First-principles data

α-phase Ga2O3 (space group R-3c) with 4.17% of the O atoms replaced by Cl (2.6×10²¹ cm⁻³), periodic neutral impurities, r2SCAN lattice of the undoped host, spin-orbit coupling neglected
functional: HSE06 on r2SCAN geometries
remark: not checked against measurements
penetration of the Fermi level into the rigid conduction band of the undoped host filled with as many electrons: 1.841 eV
density of states at E_F with the host bands unperturbed and E_F shifted to give the same electron concentration: 2.9e+21 per eV per cm³